DFT results

Ti5Mo in P4/mmm, tetragonal by DFT (r2SCAN) -> density of states within about 0.2 eV of the Fermi level 1.780 states/eV per atom, Drude plasma energy (mean over directions) 4.862 eV, Drude plasma energy (in the basal plane) 5.540 eV, Drude plasma energy (along c) 3.088 eV, resistivity times mean free path, ρλ (mean over directions) 6.498 10⁻¹⁶ Ω m², resistivity times mean free path, ρλ (in the basal plane) 4.993 10⁻¹⁶ Ω m²
Ag in Fm-3m, +3% biaxial strain in the (111) plane by hybrid DFT (HSE06) -> density of states within about 0.2 eV of the Fermi level 0.235 states/eV per atom, mean Fermi velocity 16.25 10⁵ m/s
Ti2MoGa in P4/mmm, tetragonal by hybrid DFT (HSE06) -> density of states within about 0.2 eV of the Fermi level 0.408 states/eV per atom, mean Fermi velocity 5.466 10⁵ m/s
HfNbSe2Te2 in P-3m1, trigonal, same cell size and shape as HfTiSe2Te2 by r²SCAN-L -> density of states within about 0.2 eV of the Fermi level 0.571 states/eV per atom
Co2RuAl3 in P4/mmm, tetragonal by mBEEF -> density of states within about 0.2 eV of the Fermi level 0.311 states/eV per atom
Hf3CN2 in Immm, orthorhombic, same cell size and shape as Hf3BN2 by DFT (LDA) -> density of states within about 0.2 eV of the Fermi level 0.269 states/eV per atom
ZrMoSi6 in P4/mmm, on the lattice of ZrMoAl6 by r²SCAN+rVV10 -> density of states within about 0.2 eV of the Fermi level 0.570 states/eV per atom, spin polarisation near the Fermi level -4.35 %, largest spin moment on one atom 0.618 μB
Ta2HfW3 in Cmmm, orthorhombic, same cell size and shape as Ta2NbW3 by SOGGA11 -> density of states within about 0.2 eV of the Fermi level 0.941 states/eV per atom
In2BiSe in R-3m, rhombohedral by DFT (LDA) -> density of states within about 0.2 eV of the Fermi level 0.392 states/eV per atom, mean Fermi velocity 9.087 10⁵ m/s, shear modulus (Hill average) 20.16 GPa, Young's modulus (Hill average) 54.20 GPa, elastic constant C11 83.34 GPa, elastic constant C12 42.25 GPa
Ir2CuAl in P4mm, tetragonal by DFT (LDA) -> density of states within about 0.2 eV of the Fermi level 0.774 states/eV per atom, mean Fermi velocity 3.452 10⁵ m/s
CrMnCoSi in F-43m, cubic by PBEsol+SOC (remark: doubtful) -> density of states within about 0.2 eV of the Fermi level 0.303 states/eV per atom, largest spin moment on one atom 2.429 μB, largest orbital moment on one atom, in size 0.025 μB
YZrCu2 in Amm2, orthorhombic by DFT (PBEsol) -> density of states within about 0.2 eV of the Fermi level 1.161 states/eV per atom, mean Fermi velocity 1.958 10⁵ m/s, Drude plasma energy (mean over directions) 3.034 eV, resistivity times mean free path, ρλ (mean over directions) 13.88 10⁻¹⁶ Ω m²
Ru2RhPt in P2/m, monoclinic by DFT (LDA) (remark: doubtful: the average over energy may be far from the value at the Fermi level itself, and can even change the other way) -> density of states within about 0.2 eV of the Fermi level 1.180 states/eV per atom
Pd4CuIn3 in P4/mmm, tetragonal by WC -> density of states within about 0.2 eV of the Fermi level 0.362 states/eV per atom
VFeF6 in R-3, rhombohedral by rev-vdW-DF2+U -> density of states within about 0.2 eV of the Fermi level 0.656 states/eV per atom, spin polarisation near the Fermi level -100 %, largest spin moment on one atom 4.253 μB
Ta2Nb2CN in P-3m1, trigonal, same cell size and shape as Ta2Mo2CN by DFT (LDA) -> density of states within about 0.2 eV of the Fermi level 0.362 states/eV per atom